Calculated properties

O diffusion along the Σ3 (112)[1-10] symmetric tilt grain boundary in bcc Ta / PBEsol (remark: the same calculation in r2SCAN missed its lab check) / barrier to interstitial diffusion of O along [11̄0] 1.48 eV / barrier to interstitial diffusion of O along [111̄] 1.46 eV
O diffusion along the coincidence interface of Cu(111) with N-terminated wurtzite AlN(000-1), matched at 13:9 surface cells, rotated by 13.9°, AlN strained by -2.2% and -2.2% / PBEsol (remark: the same calculation in r2SCAN missed its lab check; an idealized interface; some host atoms leave their sites in the lowest form; the cell's two interfaces act on each other across the thin layer) / barrier to interstitial diffusion of O along [1̄01] 0.41 eV / barrier to interstitial diffusion of O along [12̄1] 0.41 eV
O diffusion in bulk Al / r2SCAN (remark: this method missed its lab check) / energy barrier for interstitial O migration 1.24 eV
O diffusion along the Σ13 (431)[-111] symmetric tilt grain boundary in fcc Cu / r2SCAN (remark: this method missed its lab check) / barrier to interstitial diffusion of O along [1̄11] 0.46 eV / barrier to interstitial diffusion of O along [25̄7] 0.87 eV
O diffusion along the coincidence interface of W(001) with TiN(001), matched at 8:9 surface cells, rotated by 45°, TiN strained by -0.2% and -0.2% / r2SCAN (remark: this method missed its lab check; an idealized interface) / barrier to interstitial diffusion of O along [010] 1.75 eV / barrier to interstitial diffusion of O along [1̄00] 1.75 eV